Computed values

Q: What does RPBE give for a single Mo adatom on Co(0001) with W in a quarter of its top layer (remark: the added element's arrangement is assumed)?
A: The distance to the nearest Co atom (at its lowest site) is 2.22 Å, the height above the clean surface's outermost atom (at its lowest site) is 1.69 Å, the Bader charge (at its lowest site) is 0.38 e and the magnitude of its Hirshfeld spin moment (at its lowest site) is 0.49 μB.